First-principles data

| Crystal | Space group | Functional | Remark | Magnetization M [μ_B/atom] |
|---|---|---|---|---|
| Ba2SrGe2O7 | I4/mmm, tetragonal | DFT-r2SCAN | - | 0.00 |
| Li4Ca4Si2S5 | P-3m1, trigonal | DFT-r2SCAN | - | 0.00 |
| KPd2 | Cmcm, orthorhombic | DFT-r2SCAN | - | 0.00 |
| MgAl28O42 | P3, trigonal | DFT-r2SCAN | - | 0.00 |
| ZnAl2GeAs4 | I-42m, tetragonal | DFT-HSE06 | - | 0.00 |
| RbHf12B16Bi7 | P3m1, trigonal | r²SCAN+rVV10 | the magnetic order is undecided | 0.03 |
| Zr2Au2N | P-3m1, trigonal | DFT-r2SCAN | - | 0.00 |
| Ru3Pt | Pmma, orthorhombic | DFT-r2SCAN | - | 0.00 |
| Cs2NaLuH6 | Fm-3m, cubic | DFT-r2SCAN | - | 0.00 |
| Gd2Ge2O7 | P4_12_12, tetragonal | DFT-r2SCAN | the magnetic order is undecided | 0.00 |
| Sb4Te3Se3 | Cm, monoclinic | r²SCAN+rVV10 | - | 0.00 |
| MgPt3Sn5 | Imm2, orthorhombic | DFT-r2SCAN | - | 0.00 |